Within r2SCAN, the point defect N_i in orthorhombic LaMnSi2 (Cmcm) is found to have a binding energy Eb of one inserted N atom of 0.21 eV, a ΔV on adding one N atom of 5.9 Å³ and a change in the cell's net magnetic moment due to a single nitrogen interstitial of 0.14 Bohr magnetons.

Within r2SCAN, the point defect N_i in hexagonal CaNbB4 (P6/mmm) (remark: with the framework broken) is found to have a binding energy Eb of one inserted N atom of -1.33 eV.

The point defect N_i in hexagonal ZrNbNi6 (P-6m2) was studied in r2SCAN, where its binding energy Eb of one inserted N atom equals 0.54 eV, its ΔV on adding one N atom equals 7.3 Å³ and its change in the cell's net magnetic moment due to a single nitrogen interstitial equals 0.00 Bohr magnetons.

Within r2SCAN, the point defect N_i in D03 Fe3Co (Fm-3m) is found to have a binding energy Eb of one inserted N atom of -0.69 eV, a ΔV on adding one N atom of 7.9 Å³ and a change in the cell's net magnetic moment due to a single nitrogen interstitial of 0.47 Bohr magnetons.

The point defect N_i in hexagonal GaTi3N2 (P63/mmc) was studied in r2SCAN, where its binding energy Eb of one inserted N atom equals 0.11 eV, its ΔV on adding one N atom equals 5.5 Å³ and its change in the cell's net magnetic moment due to a single nitrogen interstitial equals 0.00 Bohr magnetons.

Within r2SCAN, the point defect N_i in monoclinic Mo5C2 (C2/c) is found to have a binding energy Eb of one inserted N atom of 0.91 eV, a ΔV on adding one N atom of 4.6 Å³ and a change in the cell's net magnetic moment due to a single nitrogen interstitial of 0.00 Bohr magnetons.

Within r2SCAN, the point defect N_i in orthorhombic niobium subcarbide (Pnma) is found to have a binding energy Eb of one inserted N atom of 2.16 eV, a ΔV on adding one N atom of 2.0 Å³ and a change in the cell's net magnetic moment due to a single nitrogen interstitial of 0.00 Bohr magnetons.

Within r2SCAN, the point defect N_i in cubic Fe7Co (Im-3m) is found to have a binding energy Eb of one inserted N atom of 0.01 eV, a ΔV on adding one N atom of 3.1 Å³ and a change in the cell's net magnetic moment due to a single nitrogen interstitial of -1.4 Bohr magnetons.

Within r2SCAN, the point defect N_i in tetragonal Ti4CuGa5 (P4/m) is found to have a binding energy Eb of one inserted N atom of 1.58 eV, a ΔV on adding one N atom of 5.8 Å³ and a change in the cell's net magnetic moment due to a single nitrogen interstitial of 0.00 Bohr magnetons.

Within r2SCAN, the point defect N_i in tetragonal YTiNi (P4/nmm) is found to have a binding energy Eb of one inserted N atom of 2.34 eV, a ΔV on adding one N atom of 3.4 Å³ and a change in the cell's net magnetic moment due to a single nitrogen interstitial of 0.00 Bohr magnetons.

Within r2SCAN, the point defect N_i in triclinic Ni8GeSi7 (P-1) is found to have a binding energy Eb of one inserted N atom of -1.71 eV, a ΔV on adding one N atom of 8.7 Å³ and a change in the cell's net magnetic moment due to a single nitrogen interstitial of 0.00 Bohr magnetons.

Within r2SCAN, the point defect N_i in tetragonal PZT 50/50 (P4mm) is found to have a binding energy Eb of one inserted N atom of -3.69 eV, a ΔV on adding one N atom of 10.3 Å³ and a change in the cell's net magnetic moment due to a single nitrogen interstitial of 1 Bohr magnetons.